Computed values

Calculations on a (010)-oriented surface of Cd₄BeSe₂Te₃ (Cm) (4.3 Å thick film) with PBEsol yield a surface energy of 0.25 J/m².